compound	case	method	remark	charge state stable throughout the band gap of Si0.5Ge0.5 [e]
Ge dangling bond backed by Si_2Ge, with added F, in the interface region of SiO2 on a strain-relaxed Si0.5Ge0.5(001) substrate	0.9 angstroms inside the Si0.5Ge0.5 from interface 1	TASK	one site in one model; shallow levels aren't counted; a lower structure may be missing	0.00
Si dangling bond (backed by one Ge, one O and one Si) with added OH near the interface of HfO2/SiO2 on Si0.5Ge0.5(001) strained to Si	d = 0.4 Å from interface 4 into Si0.5Ge0.5, lower Si0.5Ge0.5(001)/SiO2 interface	HSE06 hybrid DFT	one site in one model; shallow levels aren't counted; a lower structure may be missing	0.00